First-principles data

| Compound | Space group | System | Functional | Work function [eV] |
|---|---|---|---|---|
| Ga6Sn | No. 125 | (101) slab, slab thickness = 4.7 Å | r2SCAN | 4.36 |
| Ta2Al | I4/mcm | (101) surface, 5.9 Å film | WC | 3.98 |
| BaAg5Ga2 | No. 71 | (010) slab, slab thickness = 7.5 Å | HSE06 | 3.50 |
| AuAsTe4 | No. 12 | (010) slab, slab thickness = 8.4 Å | PBEsol | 4.40 |
| RhAu4 | - | thin film exposing the (101) face, approx. thickness: 10 Å, orientation: {531} (parent cubic basis), substitution: Cu for outermost Au | PBEsol | 5.13 |
| ordered Zr0.4Ti0.6C | No. 71 | (010) slab, slab thickness = 8.9 Å | LDA | 4.49 |
| HfPdNi | No. 107 | (110) slab, slab thickness = 11.6 Å | mBEEF | 4.15 |
| Hf5Mn4Ru | No. 123 | (110) slab, slab thickness = 8.9 Å | r2SCAN | 4.27 |
| PtNi4Cu4 | I4/mmm | (100) surface, 3.8 Å film | PBEsol | 4.47 |
| BaAgSi | No. 198 | (001) slab, slab thickness = 10.2 Å | PBEsol | 3.38 |
| MgNi2Cu3 | No. 166 | (0001) slab, slab thickness = 6.3 Å | BEEF-vdW | 4.44 |
| Sr4Mg3 | No. 139 | (101) slab, slab thickness = 8.1 Å | HSE06 | 2.58 |
| Ta8Rh | - | (110) film, about 14 Å thick | PBEsol | 4.87 |
| Zr6MoRh | No. 139 | (100) slab, slab thickness = 11.6 Å | BEEF-vdW | 4.10 |
| Hf2RhZn | No. 123 | (110) slab, slab thickness = 9.3 Å | r2SCAN | 4.24 |
| La4HfAs5 | No. 79 | (110) slab, slab thickness = 13.3 Å | PBEsol | 2.85 |